According to r2SCAN, La5In4Ga in P4/mmm, No. 123 has a wavelength (dip in reflectance) of 630 nm and a reflectance (dip in reflectance) of 57 %.

According to r2SCAN, Tb2Ni2In in P4/mbm, No. 127 has a reflectance (450 nm) of 54 %, a reflectance (550 nm) of 55 %, a reflectance (633 nm) of 58 % and a reflectance (650 nm) of 58 %.

According to r2SCAN, Ba2SrCa3 in Cmmm, No. 65 has an elastic constant (C44) of 12.4 GPa, an elastic constant (C55) of 10.9 GPa and an elastic constant (C66) of 10.6 GPa.

According to r2SCAN, Sc5Co2In2Ga in P4/mbm, No. 127 has a mean Bader charge (Sc) of 1.39 e, a mean Bader charge (Co) of -1.70 e, a mean Bader charge (In) of -0.84 e and a mean Bader charge (Ga) of -1.87 e.

According to r2SCAN+rVV10, Ca2LaCuSe4 in Cmcm, No. 63 has a formation energy of -1.9 eV/atom.

At the r2SCAN+rVV10 level, Cs3Sc3SnS8 in R-3m, No. 166 shows a volume of 27 Å³/atom.

At the r2SCAN level, SrRu2AsP in I4mm, No. 107 shows a mean interband ε2 from 800 to 2500 nm of 12.

According to r2SCAN, SrMnIrGe2 in I-4m2, No. 119 has a formation energy of -0.6 eV/atom.